vdW-DF-C09 run on AlBAsSb (space group #160), H_i^×, 28-atom cell, from the pure elements (remark: doubtful: it includes the strain energy of another functional's geometry) finished: formation energy = 0.88 eV
r2SCAN meta-GGA run on MoSi4C5 (space group R3m), N substituting for C (site 1 of 5), 20% N (remark: doubtful: the average over energy may be far from the value at the Fermi level itself, and can even change the other way) finished: density of states within about 0.4 eV of the Fermi level = 0.178 states/eV per atom